We ran r2SCAN meta-GGA on the Σ83 (735)[11-2] symmetric tilt grain boundary in fcc Cu and found that its shortest Cu-Cu distance is 2.29 Å.